IrCu in #99 was studied in HSE12, where its calculated band gap equals 0.00 eV.